crystal & space group & case & functional & remark & solution energy referenced to the solute's elemental chemical potential [eV] \\
\hline
tetragonal dihafnium silicide & I4/mcm & dilute limit of Ag doping & r²SCAN & it replaces Si; with a chemical potential of -2.37 eV for the replaced atom & 0.85 \\
Ni3Sn4 & C2/m & dilute Hf solute & r²SCAN & it replaces Sn; with a chemical potential of 0.0 eV for the replaced atom & -0.51 \\
orthorhombic B2IrV2 & Pnnm & dilute limit of Mg doping & r²SCAN & it replaces V; with a chemical potential of -1.17 eV for the replaced atom & 0.34 \\
3R-niobium(IV) selenide & - & dilute boron-for-selenium substitution & r2SCAN+rVV10 & with a chemical potential of -0.71 eV for the replaced atom & 2.45 \\